First-principles data

When a gain peak (mostly the O-H stretch of hydrogen-bonded OH bonded to Si) in the infrared difference spectrum (after less before, reacting groups only, field normal to the surface, 20 cm-1 line width) of the step O-SiMe3* + MoO2Cl2 → O-MoO2Cl* + SiMe3Cl (earlier: SiMe3(NMe2) binds at O-H and loses NMe2 as HNMe2) on low-cristobalite SiO2(101) (single-silanol coverage: 4.9 nm⁻²) (simulation cell of 1.6 nm²) is calculated with r2SCAN+rVV10 (remark: not checked against measurements; the product may have lower forms), the IR intensity gained per cell (single-line equivalent at equal height) is 140 km/mol.

When a gain peak (mostly the antisymmetric Si-O stretch of O bonded to two Si) in the infrared difference spectrum (after less before, reacting groups only, field normal to the surface, 20 cm-1 line width) of the step O-H* + SiMe3(NMe2) → O-SiMe3* + HNMe2 on silicon (111) surface terminated with one OH group per outermost atom (simulation cell of 1.2 nm²) is calculated with r2SCAN+rVV10 (remark: not checked against measurements; an idealized termination; the product may have lower forms), the IR intensity gained per cell (single-line equivalent at equal height) is 300 km/mol.